r2SCAN+U predicts that NaFeF6 (P42nm) has a sodium electric field gradient (Vzz) of -0.187 ×10²¹ V/m², a ηQ(Na) of 0.01, a size of the Na NMR quadrupolar coupling CQ of 0.470 MHz, a highest nuclear quadrupole resonance frequency of sodium of 0.235 MHz, an iron electric field gradient (Vzz) of 0.02 ×10²¹ V/m² and a ηQ(Fe) of 0.41. r2SCAN predicts that orthorhombic zirconium sulfide (Zr3S4) (Cmmm, #65) has an imaginary dielectric function ε2 (interband only) at 0.5 eV of 15, an imaginary dielectric function ε2 (interband only) at 0.75 eV of 13, an imaginary dielectric function ε2 (interband only) at 1 eV of 35, an imaginary dielectric function ε2 (interband only) at 1.25 eV of 23, an imaginary dielectric function ε2 (interband only) at 1.5 eV of 10 and an imaginary dielectric function ε2 (interband only) at 2 eV of 4.4. r2SCAN gives tetragonal silver tin fluoride (Ag4SnF10) (I4/m, #87) a total magnetic moment per atom of 0.1 μB/atom. r2SCAN gives monoclinic AuK2PO4 (P21/m, #11) a b-axis hole effective mass of 0.18 m_0. r2SCAN gives cubic Sr-Ca-Pd compound SrCaPd2 (Fm-3m, #225) an imaginary dielectric function ε2 (interband only) at 3 eV of 5.4 and an imaginary dielectric function ε2 (interband only) at 5 eV of 3.7. r2SCAN predicts that tetragonal niobium ruthenium silicide (NbRu5Si4) (P4/mmm, #123) has a plasma frequency ωp of 5.38 eV, a root-mean-square Fermi velocity of 6.40 ×10⁵ m/s, a ρ·λ of 11.8 ×10⁻¹⁶ Ω m², a minimum plasma energy ħω_p of 3.72 eV, a highest plasma frequency ωp in any direction of 6.04 eV and a ρ × λ (best axis) of 9.21 ×10⁻¹⁶ Ω m². r2SCAN+rVV10 gives C10H18P2Sn (C2/c) a splitting of the top two valence bands of 0.14 eV. r2SCAN+rVV10 predicts that monoclinic rubidium potassium iodide (Rb5KI6) (C2/m, #12) has a potassium electric field gradient (Vzz) of -0.028 ×10²¹ V/m², a ηQ(K) of 0.34, a size of the K NMR quadrupolar coupling CQ of 0.041 MHz and a highest nuclear quadrupole resonance frequency of potassium of 0.021 MHz.